Calculated properties

In2Si2O7 (C2/m), Ga substituting for Si, 1 in 8 by r2SCAN+rVV10 => net spin magnetization integrated over the cell 1 Bohr magnetons, maximum atom-resolved spin moment 0.374 Bohr magnetons
BaSr2CrF8 (P-1), neutral Sr vacancy, 36-atom cell by r2SCAN+rVV10 => net spin magnetization integrated over the cell 10 Bohr magnetons, maximum atom-resolved spin moment 3.241 Bohr magnetons
Zr₂N₂O (I4/mmm, no. 139), neutral Zr self-interstitial, 25 atoms per supercell by DFT-LDA (remark: doubtful: the moment doesn't fit the electron count, so bands are partly filled on this k-mesh) => net spin magnetization integrated over the cell 1.375 Bohr magnetons, maximum atom-resolved spin moment 0.815 Bohr magnetons
indium gallium aluminum phosphide InGa₂Al₄P₇ (Imm2, no. 44), neutral Ga-on-P antisite (site 2 of 7), 28 atoms per supercell by PBEsol+D3 (remark: doubtful: the moment doesn't fit the electron count, so bands are partly filled on this k-mesh) => net spin magnetization integrated over the cell 0.900 Bohr magnetons, maximum atom-resolved spin moment 0.124 Bohr magnetons
intermetallic RbSnBi (P6₃mc, no. 186), Ga atom occupying a Sn lattice site, site fraction 1/8 by r2SCAN meta-GGA (remark: doubtful: the moment doesn't fit the electron count, so bands are partly filled on this k-mesh) => net spin magnetization integrated over the cell 0.778 Bohr magnetons, maximum atom-resolved spin moment 0.147 Bohr magnetons
pyrochlore gadolinium stannate, Se atom occupying an O lattice site (next to 4 Gd), site fraction 1/28 by GAM => net spin magnetization integrated over the cell 56 Bohr magnetons, maximum atom-resolved spin moment 6.753 Bohr magnetons
ScAsO₃ (R3m, no. 160), Sn atom occupying an As lattice site, site fraction 1/7 by LAK => net spin magnetization integrated over the cell 1 Bohr magnetons, maximum atom-resolved spin moment 0.382 Bohr magnetons
alpha-plumbous oxide (P4/nmm, no. 129), Lu atom occupying a Pb lattice site, site fraction 1/16 by MVS => net spin magnetization integrated over the cell 0.996 Bohr magnetons, maximum atom-resolved spin moment 0.104 Bohr magnetons
thortveitite-type scandium digermanate, As atom occupying a Ge lattice site, site fraction 1/8 by r2SCAN meta-GGA => net spin magnetization integrated over the cell 1 Bohr magnetons, maximum atom-resolved spin moment 0.209 Bohr magnetons
lanthanum nickel oxide La₂Ni₂O₅ (C2/c, no. 15), Se atom occupying an O lattice site (4-fold site), site fraction 1/20 by r2SCAN meta-GGA => net spin magnetization integrated over the cell 8 Bohr magnetons, maximum atom-resolved spin moment 1.592 Bohr magnetons
lithium copper manganese selenide LiCu₃MnSe₄ (P-43m, no. 215), neutral Li monovacancy, 36 atoms per supercell by HISS => net spin magnetization integrated over the cell 11 Bohr magnetons, maximum atom-resolved spin moment 4.117 Bohr magnetons
CoBiAsO₅ (P-1, no. 2), neutral O monovacancy (site 1 of 5), 32 atoms per supercell by r2SCAN+rVV10 => net spin magnetization integrated over the cell 12 Bohr magnetons, maximum atom-resolved spin moment 2.636 Bohr magnetons